Simulation summary

With r²SCAN, we obtain for the (110) surface of Ca3Ga2As4 in Pnnm (ending in As over Ga, Ca and As, from the bulk band edges) a valence band maximum below the vacuum level of 4.7 eV.